Simulation summary

When one Xe atom in SiO2 (amorphous, densified) (passing through a ring of 7 Si and 7 O at one periodic cell's bottleneck, centred 1.89 Å from the nearest atom of the undisturbed structure, closest contact 2.73 Å between Xe of the gas and O of the glass) is calculated with r2SCAN+rVV10 (remark: not checked against measurements; the glass is a bond-switching model), the barrier to permeation (highest point of the easiest path through the glass, relative to the free gas) is 4.57 eV, the barrier to diffusion (highest point of the easiest path through the glass, relative to the lowest site) is 3.88 eV and the zero-point correction to the barrier to permeation is 0.02 eV.